Simulation summary

Calculations on LaBiAl2O6 (R32) (-1.5% biaxial strain in the (0001) plane) with CHGNet 0.3.0+D3(BJ) (machine-learned potential) yield a mean atomic volume of 10.7 Å^3/atom.

Calculations on Ir4GeSi3 (R3) with DFT-LDA yield a D_calc of 14.48 g/cm³, an average nearest-neighbor distance of 2.465 Å, a cell parameter a of 6.676 Å, a lattice parameter c of 8.253 Å and an avg. NN distance at the Ir site (13 neighbors) of 2.726 Å.

With PW91, we obtain for SrGa2 (P6/mmm) a mean atomic volume of 26.4 Å^3/atom.

With MS2, we obtain for SrZrO3 (Amm2) a computed E_g^dir of 4.093 eV.